DFT results

Within HSE06 hybrid DFT, rhombohedral Ca2Hf7O16 (R-3) is found to have an energy of formation of -3.6 eV/atom.